Calculated properties

PrGaO3 in Imma / DFT-r2SCAN / mass density 7.37 g/cm³ / ΔE vs. competing phases 6 meV per atom [lab value: PrGaO3 (perovskite, Pnma): density 7.399 g/cm³ (from unit-cell volume)]
delafossite CuRhO2 in R-3m / DFT-r2SCAN / mass density 7.04 g/cm³ / ΔE vs. competing phases -50 meV per atom / atomisation energy per atom 4.56 eV/atom
Ba3NiCu2 in C2/m / DFT-r2SCAN / mass density 4.73 g/cm³ / atomisation energy per atom 3.10 eV/atom
La2MoO6 in I-42m / DFT-r2SCAN / mass density 5.23 g/cm³ / ΔE vs. competing phases 84 meV per atom / atomisation energy per atom 6.49 eV/atom